Computed values

## YScCTe (#164), keeping the YScCSe lattice
DFT (r2SCAN) results
ρ_ph(300 K) in the ab plane: 27.45 μΩ cm
phonon contribution to the c-axis resistivity at 300 K: 141.6 μΩ cm
EPC constant λ: 0.165
electron mean free path at 300 K: 14.91 nm

## GeSi9 (R3m)
DFT-PBEsol results
lowest Γ-point phonon frequency excluding acoustic modes (imaginary reported as negative): 68.46 cm⁻¹
κ_l,avg (300 K): 60.39 W m-1 K-1
in-plane (⊥ c) lattice thermal conductivity at 300 K: 71.18 W m-1 K-1
c-axis κ_lat at 300 K: 38.83 W m-1 K-1
isotopically pure lattice thermal conductivity κ_pure at 300 K, averaged over x, y and z: 65.47 W m-1 K-1
observed: Si0.9Ge0.1 (alloy, Fd-3m): thermal conductivity 10 W/(m K) (323 K, approximate value, thin film)

## ZnSn3O4 (Pmm2)
hybrid DFT (HSE06) results
calculated lowest direct bandgap: 2.338 eV
hole conductivity effective mass (directional harmonic mean): 0.510 mₑ

## HgZn5S3Se3 (#156)
PBEsol+D3 results
cell volume per atom: 21.6 Å³/atom

## FeIr3 (P4/mmm)
BEEF-vdW results
calculated E_gap: 0.00 eV

## delafossite PtCoO2
hybrid DFT (HSE06) results
remark: without LO-TO splitting
maximum zone-center phonon frequency (no LO-TO splitting): 776 cm⁻¹
observed: highest zone-centre phonon 728 cm⁻¹ (delafossite, A1g, highest of Raman-active modes only, Raman scattering)

## Sc2NiP (#38)
DFT (LDA) results
density of states within about 0.2 eV of the Fermi energy: 0.735 states/eV per atom
average v_F: 2.436 10⁵ m/s

## L12 TiPt3, +2% strain along [111], no Poisson relaxation
PBEsol+DMFT results
largest long-lived d-shell local moment in the paramagnetic state: 0.107 Bohr magnetons
maximum equal-time d-shell moment: 1.553 Bohr magnetons
quasiparticle mass enhancement factor m*/m_b: 1.081

## AuInPd2 (P4mm)
hybrid DFT (HSE06) results
heat of formation: -0.41 eV/atom

## Fr2AsCl5 (#107), under biaxial strain of +0.75% in the (001) plane
TASK results
calculated E_gap: 4.24 eV

## In3Te2S2 (#12)
PET-OMat-S (machine-learned potential) results
cell volume per atom: 27.6 Å³/atom

## Bi7AsS12 (#6)
PET-OMAD-S+D3(BJ) (machine-learned potential) results
remark: doubtful: the cell and its end members may not have kept one structure
mixing energy relative to As2S3 and Bi2S3 in the Pnma structure: 13.18 meV per atom

## Cd5SSeTe3 (#8)
DFT (r2SCAN) results
unit-cell edge length a: 23.35 Å
b lattice parameter: 4.481 Å
unit cell dimension c: 6.294 Å
crystallographic density D_x: 5.530 g/cm^3
average nearest-neighbor distance: 2.688 Å
β (conventional cell): 105.6 °

## LiYAuAl (F-43m)
DFT (r2SCAN) results
calculated E_gap: 0.34 eV

## RbNaLi2S2 (P4mm)
DFT-PBEsol results
incompressibility: 25 GPa

## K2CdSiTe4 (I-42m)
BEEF-vdW results
heat of formation: -0.63 eV/atom

## Hf2Nb5 (#166)
hybrid DFT (HSE06) results
calculated E_gap: 0.00 eV

## Mg2NbAg3 (#123), keeping the Mg2NbPd3 lattice
DFT-PBEsol results
ρλ product along [001]: 21.38 10⁻¹⁶ Ω m²

## Ir4Fe (R-3m)
DFT-PBEsol results
magnetic moment: 0.48 μ_B/atom

## TiO2(B) (C2/m), +0.5% uniaxial strain along [001]
DFT-PBEsol results
lowest Γ-point phonon frequency excluding acoustic modes (imaginary reported as negative): 123.0 cm⁻¹
relative permittivity ε_r (electronic contribution, averaged over directions): 6.069
isotropically averaged refractive index n(λ → ∞): 2.463
observed: unstrained TiO2 (anatase, I41/amd): refractive index 2.554 (at 589 nm); unstrained TiO2 (rutile, P42/mnm): electronic permittivity 7.37 (weighted mean over directions)

## CdZnGeS4 (#82)
DFT (r2SCAN) results
electron effective mass: 0.23 mₑ

## In4AlN5 (#44), ε_[010] = +2.4%, uniaxial
DFT (r2SCAN) results
maximum distance from Al to its first-shell neighbors: 1.976 Å
mean transverse strain ε_trans: -0.795 %

## Gd2MnCo2 (Immm)
DFT (r2SCAN) results
lowest Γ-point phonon frequency excluding acoustic modes (imaginary reported as negative): 96.72 cm⁻¹

## Fe3In (#221)
DFT-PBEsol results
magnetic moment: 1.75 μ_B/atom

## Al2In (#12)
DFT (LDA) results
remark: doubtful: it includes the strain energy of another functional's geometry
heat of formation: 0.15 eV/atom

## BaZn2GaGe (I-4m2)
DFT-PBEsol results
lowest Γ-point phonon frequency excluding acoustic modes (imaginary reported as negative): 65.78 cm⁻¹
ρ_ph(300 K) in the ab plane: 22.80 μΩ cm
phonon contribution to the c-axis resistivity at 300 K: 52.44 μΩ cm
EPC constant λ: 0.666
electron mean free path at 300 K: 5.116 nm

## 1T-PdSe2
r2SCAN+rVV10 results
lowest Γ-point phonon frequency excluding acoustic modes (imaginary reported as negative): 126.4 cm⁻¹

## MnS (#119)
DFT (r2SCAN) results
largest atomic spin magnetic moment: 4.270 Bohr magnetons
observed: MnS (α, Fm-3m): ordered moment 5 μB (for Mn, low temperature, neutron diffraction)

## fluorite-type CoSi2
HISS results
density of states within about 0.2 eV of the Fermi energy: 0.241 states/eV per atom
average v_F: 10.45 10⁵ m/s

## BaIrGe3 (I4mm)
DFT-PBEsol results
ρ_ph(300 K) in the ab plane: 28.04 μΩ cm
phonon contribution to the c-axis resistivity at 300 K: 19.94 μΩ cm
EPC constant λ: 0.331
electron mean free path at 300 K: 9.442 nm

## MgAg2Sn (#123)
DFT (r2SCAN) results
remark: doubtful
average v_F: 10.91 10⁵ m/s

## Au3Ga2B (#25), keeping the Ir3Ga2B lattice
DFT (r2SCAN) results
average nearest-neighbor distance: 2.386 Å
average first-shell bond length around the Au site: 2.583 Å